{"compound": "Mn2CoPtN", "space_group": "P4/mmm", "method": "DFT-r2SCAN", "main component V_zz of the EFG tensor at Mn [×10²¹ V/m²]": -3.31, "Mn quadrupolar asymmetry parameter η_Q": 0.43, "Mn quadrupolar coupling constant C_Q (absolute value) [MHz]": 26.4, "maximum manganese nuclear quadrupole resonance (NQR) frequency [MHz]": 7.65, "main component V_zz of the EFG tensor at Co [×10²¹ V/m²]": -3.87, "Co quadrupolar asymmetry parameter η_Q": 0.30}
{"compound": "TaNiRuZn", "space_group": "I-4m2, No. 119", "method": "DFT-r2SCAN", "main component V_zz of the EFG tensor at Ta [×10²¹ V/m²]": -1.83, "Ta quadrupolar asymmetry parameter η_Q": 0.00, "Ta quadrupolar coupling constant C_Q (absolute value) [MHz]": 140, "maximum tantalum nuclear quadrupole resonance (NQR) frequency [MHz]": 30.1, "main component V_zz of the EFG tensor at Ni [×10²¹ V/m²]": -0.24, "Ni quadrupolar asymmetry parameter η_Q": 0.00}
{"compound": "Ca2ScPd4Ga3", "space_group": "P-4m2, No. 115", "method": "DFT-r2SCAN", "main component V_zz of the EFG tensor at Ca [×10²¹ V/m²]": 0.98, "Ca quadrupolar asymmetry parameter η_Q": 0.49, "Ca quadrupolar coupling constant C_Q (absolute value) [MHz]": 0.964, "maximum calcium nuclear quadrupole resonance (NQR) frequency [MHz]": 0.201, "main component V_zz of the EFG tensor at Sc [×10²¹ V/m²]": 2.05, "Sc quadrupolar asymmetry parameter η_Q": 0.00}
{"compound": "RhCuAuZn", "space_group": "Pmmm, No. 47", "method": "DFT-r2SCAN", "main component V_zz of the EFG tensor at Zn [×10²¹ V/m²]": 3.20, "Zn quadrupolar asymmetry parameter η_Q": 0.21, "Zn quadrupolar coupling constant C_Q (absolute value) [MHz]": 9.43, "maximum zinc nuclear quadrupole resonance (NQR) frequency [MHz]": 2.80}
{"compound": "Cu3MnTe2S2", "space_group": "Cmm2, No. 35", "method": "DFT-r2SCAN", "main component V_zz of the EFG tensor at Mn [×10²¹ V/m²]": 0.50, "Mn quadrupolar asymmetry parameter η_Q": 0.27, "Mn quadrupolar coupling constant C_Q (absolute value) [MHz]": 4.00, "maximum manganese nuclear quadrupole resonance (NQR) frequency [MHz]": 1.18, "main component V_zz of the EFG tensor at Te [×10²¹ V/m²]": 5.45, "Te quadrupolar asymmetry parameter η_Q": 0.53}
{"compound": "Na3Sn4Cl12", "space_group": "Im-3, No. 204", "method": "r2SCAN+rVV10", "main component V_zz of the EFG tensor at Na [×10²¹ V/m²]": 1.57, "Na quadrupolar asymmetry parameter η_Q": 0.01, "Na quadrupolar coupling constant C_Q (absolute value) [MHz]": 3.95, "maximum sodium nuclear quadrupole resonance (NQR) frequency [MHz]": 1.97, "main component V_zz of the EFG tensor at Sn [×10²¹ V/m²]": 1.79, "Sn quadrupolar asymmetry parameter η_Q": 0.00}
{"compound": "LaYCuAg", "space_group": "P4mm, No. 99", "method": "DFT-r2SCAN", "main component V_zz of the EFG tensor at La [×10²¹ V/m²]": -6.98, "La quadrupolar asymmetry parameter η_Q": 0.00, "La quadrupolar coupling constant C_Q (absolute value) [MHz]": 34.8, "maximum lanthanum nuclear quadrupole resonance (NQR) frequency [MHz]": 7.45, "main component V_zz of the EFG tensor at Y [×10²¹ V/m²]": 2.87, "Y quadrupolar asymmetry parameter η_Q": 0.00}
{"compound": "Y3Zn8In", "space_group": "R3m", "method": "DFT-r2SCAN", "main component V_zz of the EFG tensor at In [×10²¹ V/m²]": -2.70, "In quadrupolar asymmetry parameter η_Q": 0.00, "In quadrupolar coupling constant C_Q (absolute value) [MHz]": 50.3, "maximum indium nuclear quadrupole resonance (NQR) frequency [MHz]": 8.39}
{"compound": "Bi2Mg4O9", "space_group": "P-3c1", "method": "DFT-r2SCAN", "main component V_zz of the EFG tensor at Bi [×10²¹ V/m²]": 17.3, "Bi quadrupolar asymmetry parameter η_Q": 0.00, "Bi quadrupolar coupling constant C_Q (absolute value) [MHz]": 177, "maximum bismuth nuclear quadrupole resonance (NQR) frequency [MHz]": 29.4}
{"compound": "WCo2B4", "space_group": "Immm, No. 71", "method": "DFT-r2SCAN", "main component V_zz of the EFG tensor at W [×10²¹ V/m²]": 7.60, "W quadrupolar asymmetry parameter η_Q": 0.46, "main component V_zz of the EFG tensor at Co [×10²¹ V/m²]": 2.03, "Co quadrupolar asymmetry parameter η_Q": 0.44, "Co quadrupolar coupling constant C_Q (absolute value) [MHz]": 20.7, "maximum cobalt nuclear quadrupole resonance (NQR) frequency [MHz]": 4.34}
{"compound": "PtZnSi", "space_group": "Pnma, No. 62", "method": "DFT-r2SCAN", "main component V_zz of the EFG tensor at Zn [×10²¹ V/m²]": 2.09, "Zn quadrupolar asymmetry parameter η_Q": 0.42, "Zn quadrupolar coupling constant C_Q (absolute value) [MHz]": 6.17, "maximum zinc nuclear quadrupole resonance (NQR) frequency [MHz]": 1.79, "main component V_zz of the EFG tensor at Si [×10²¹ V/m²]": -2.47, "Si quadrupolar asymmetry parameter η_Q": 0.75}
{"compound": "Ni6Zn5Al", "space_group": "P2/m, No. 10", "method": "DFT-r2SCAN", "main component V_zz of the EFG tensor at Al [×10²¹ V/m²]": -0.67, "Al quadrupolar asymmetry parameter η_Q": 0.23, "Al quadrupolar coupling constant C_Q (absolute value) [MHz]": 2.38, "maximum aluminum nuclear quadrupole resonance (NQR) frequency [MHz]": 0.706}
{"compound": "MgZnNI", "space_group": "Pnma, No. 62", "method": "DFT-r2SCAN", "main component V_zz of the EFG tensor at I [×10²¹ V/m²]": -12.4, "I quadrupolar asymmetry parameter η_Q": 0.07, "I quadrupolar coupling constant C_Q (absolute value) [MHz]": 207, "maximum iodine nuclear quadrupole resonance (NQR) frequency [MHz]": 62.0}
{"compound": "VWCr3", "space_group": "Cmcm", "method": "DFT-r2SCAN", "main component V_zz of the EFG tensor at V [×10²¹ V/m²]": 0.45, "V quadrupolar asymmetry parameter η_Q": 0.07, "V quadrupolar coupling constant C_Q (absolute value) [MHz]": 0.566, "maximum vanadium nuclear quadrupole resonance (NQR) frequency [MHz]": 0.121, "main component V_zz of the EFG tensor at W [×10²¹ V/m²]": 1.88, "W quadrupolar asymmetry parameter η_Q": 0.14}
{"compound": "Sr2CuAu", "space_group": "P21/m, No. 11", "method": "DFT-r2SCAN", "main component V_zz of the EFG tensor at Cu [×10²¹ V/m²]": 3.34, "Cu quadrupolar asymmetry parameter η_Q": 0.90, "Cu quadrupolar coupling constant C_Q (absolute value) [MHz]": 17.8, "maximum copper nuclear quadrupole resonance (NQR) frequency [MHz]": 10.0}
{"compound": "C2H4CdCl2N4", "space_group": "P21/c, No. 14", "method": "r2SCAN+rVV10", "main component V_zz of the EFG tensor at Cd [×10²¹ V/m²]": 3.45, "Cd quadrupolar asymmetry parameter η_Q": 0.64}
{"compound": "Ti3Ir2CuGa2Al", "space_group": "Amm2", "method": "DFT-r2SCAN", "main component V_zz of the EFG tensor at Cu [×10²¹ V/m²]": 1.90, "Cu quadrupolar asymmetry parameter η_Q": 0.33, "Cu quadrupolar coupling constant C_Q (absolute value) [MHz]": 10.1, "maximum copper nuclear quadrupole resonance (NQR) frequency [MHz]": 5.13, "main component V_zz of the EFG tensor at Ga [×10²¹ V/m²]": 6.21, "Ga quadrupolar asymmetry parameter η_Q": 0.64}
{"compound": "SrBeGeO4", "space_group": "I-4, No. 82", "method": "DFT-r2SCAN", "main component V_zz of the EFG tensor at Sr [×10²¹ V/m²]": 4.64, "Sr quadrupolar asymmetry parameter η_Q": 0.00, "Sr quadrupolar coupling constant C_Q (absolute value) [MHz]": 34.2, "maximum strontium nuclear quadrupole resonance (NQR) frequency [MHz]": 5.70, "main component V_zz of the EFG tensor at Be [×10²¹ V/m²]": 0.21, "Be quadrupolar asymmetry parameter η_Q": 0.00}
{"compound": "Y3GaS2", "space_group": "Immm, No. 71", "method": "DFT-r2SCAN", "main component V_zz of the EFG tensor at Ga [×10²¹ V/m²]": 7.64, "Ga quadrupolar asymmetry parameter η_Q": 0.44, "Ga quadrupolar coupling constant C_Q (absolute value) [MHz]": 31.6, "maximum gallium nuclear quadrupole resonance (NQR) frequency [MHz]": 16.3, "main component V_zz of the EFG tensor at S [×10²¹ V/m²]": -0.20, "S quadrupolar asymmetry parameter η_Q": 0.34}
{"compound": "Tl3CrPu2Se6", "space_group": "C2/m, No. 12", "method": "r2SCAN+rVV10", "main component V_zz of the EFG tensor at Cr [×10²¹ V/m²]": 1.09, "Cr quadrupolar asymmetry parameter η_Q": 0.77, "Cr quadrupolar coupling constant C_Q (absolute value) [MHz]": 3.94, "maximum chromium nuclear quadrupole resonance (NQR) frequency [MHz]": 2.15}
{"compound": "Tl3NpSn2S6", "space_group": "C2/m, No. 12", "method": "r2SCAN+rVV10", "main component V_zz of the EFG tensor at Sn [×10²¹ V/m²]": -0.63, "Sn quadrupolar asymmetry parameter η_Q": 0.61}
{"compound": "C4H6CdClN2O4P", "space_group": "P-1, No. 2", "method": "r2SCAN+rVV10", "main component V_zz of the EFG tensor at Cd [×10²¹ V/m²]": -4.02, "Cd quadrupolar asymmetry parameter η_Q": 0.30, "main component V_zz of the EFG tensor at P [×10²¹ V/m²]": -2.49, "P quadrupolar asymmetry parameter η_Q": 0.70, "main component V_zz of the EFG tensor at Cl [×10²¹ V/m²]": -6.26, "Cl quadrupolar asymmetry parameter η_Q": 0.88}
{"compound": "Ca3Zn3Te2O12", "space_group": "Ia-3d", "method": "DFT-r2SCAN", "main component V_zz of the EFG tensor at Ca [×10²¹ V/m²]": 1.43, "Ca quadrupolar asymmetry parameter η_Q": 0.41, "Ca quadrupolar coupling constant C_Q (absolute value) [MHz]": 1.41, "maximum calcium nuclear quadrupole resonance (NQR) frequency [MHz]": 0.297, "main component V_zz of the EFG tensor at Zn [×10²¹ V/m²]": -1.88, "Zn quadrupolar asymmetry parameter η_Q": 0.00}
{"compound": "Sc4InGeC2", "space_group": "P-6m2, No. 187", "method": "DFT-r2SCAN", "main component V_zz of the EFG tensor at In [×10²¹ V/m²]": -31.6, "In quadrupolar asymmetry parameter η_Q": 0.00, "In quadrupolar coupling constant C_Q (absolute value) [MHz]": 591, "maximum indium nuclear quadrupole resonance (NQR) frequency [MHz]": 98.4, "main component V_zz of the EFG tensor at Ge [×10²¹ V/m²]": -27.0, "Ge quadrupolar asymmetry parameter η_Q": 0.00}